Calculations on an H atom (neighbours Ga at 1.54 Å (which has 3 O); nearest O at 2.39 and 2.78 Å) at an O vacancy holding one H (charge -1; as H on metal; the missing O was bonded to 1 In and 2 Ga; nearest metals Ga at 1.5 Å, Zn at 1.6 Å, Zn at 2.3 Å, Ga at 2.5 Å and Ga at 3.0 Å) in non-crystalline InGaZnO₄ with r2SCAN meta-GGA (remark: such values missed their lab check, which had only other elements; a learned potential made the glass; metals trap two of the electrons, and in HSE06 such forms are almost never as stable as charge +1) yield an electric quadrupole coupling constant C_Q of the ²H nucleus of 0.077 MHz and an electric field gradient asymmetry parameter of 0.08.